Calculations on intermetallic Zr3CoAu in #12 with DFT (r2SCAN) yield a n(Zr 4d) per atom summed over filled states of 3.1, a centre of gravity of the occupied Zr 4d states with respect to the Fermi energy of -1.84 eV, a n(Co 3d) per atom summed over filled states of 7.9, a centre of gravity of the occupied Co 3d states with respect to the Fermi energy of -2.13 eV, a n(Au 5d) per atom summed over filled states of 9.5 and a centre of gravity of the occupied Au 5d states with respect to the Fermi energy of -5.25 eV. Calculations on the thallium barium niobium chloride Tl2BaNbCl8 in #10 with r²SCAN+rVV10 yield a n(Cl 3p) per atom summed over filled states of 5.5 and a centroid of the occupied Cl 3p PDOS (E_VBM = 0) of -3.44 eV. Calculations on U(C2O4)2·2H2O in #15 with r²SCAN+rVV10 yield a n(C 2p) per atom summed over filled states of 1.4, a centroid of the occupied C 2p PDOS (E_VBM = 0) of -6.89 eV, a n(O 2p) per atom summed over filled states of 4.6 and a centroid of the occupied O 2p PDOS (E_VBM = 0) of -4.93 eV. Calculations on C7H10N6O8 in C2/c with r²SCAN+rVV10 yield a n(C 2p) per atom summed over filled states of 1.8, a centroid of the occupied C 2p PDOS (E_VBM = 0) of -6.41 eV, a n(H 1s) per atom summed over filled states of 0.5, a centroid of the occupied H 1s PDOS (E_VBM = 0) of -7.70 eV, a n(O 2p) per atom summed over filled states of 4.7 and a centroid of the occupied O 2p PDOS (E_VBM = 0) of -3.40 eV. Calculations on the lanthanum platinum telluride La2PtTe in #160 with r²SCAN+rVV10 yield a n(Te 5s) per atom summed over filled states of 1.7, a centre of gravity of the occupied Te 5s states with respect to the Fermi energy of -11.41 eV, a n(Te 5p) per atom summed over filled states of 4.5 and a centre of gravity of the occupied Te 5p states with respect to the Fermi energy of -3.03 eV. Calculations on Eu(OH)2Cl in #11 with DFT (r2SCAN) yield a n(Eu 5d) per atom summed over filled states of 1.1, a centroid of the occupied Eu 5d PDOS (E_VBM = 0) of -2.74 eV, a n(Eu 4f) per atom summed over filled states of 6.2, a centroid of the occupied Eu 4f PDOS (E_VBM = 0) of -1.03 eV, a n(O 2p) per atom summed over filled states of 4.9 and a centroid of the occupied O 2p PDOS (E_VBM = 0) of -2.71 eV. Calculations on Ba2Pd4SbAs3 in #115 with DFT (r2SCAN) yield a n(Sb 5p) per atom summed over filled states of 3.5, a centre of gravity of the occupied Sb 5p states with respect to the Fermi energy of -3.33 eV, a n(As 4s) per atom summed over filled states of 1.7, a centre of gravity of the occupied As 4s states with respect to the Fermi energy of -11.02 eV, a n(As 4p) per atom summed over filled states of 3.9 and a centre of gravity of the occupied As 4p states with respect to the Fermi energy of -3.21 eV. With r²SCAN+rVV10, we obtain for Sr3ZnAs3 in Cmce a n(Zn 3d) per atom summed over filled states of 10, a centre of gravity of the occupied Zn 3d states with respect to the Fermi energy of -6.86 eV, a n(As 4s) per atom summed over filled states of 1.8, a centre of gravity of the occupied As 4s states with respect to the Fermi energy of -9.64 eV, a n(As 4p) per atom summed over filled states of 4.7 and a centre of gravity of the occupied As 4p states with respect to the Fermi energy of -1.21 eV.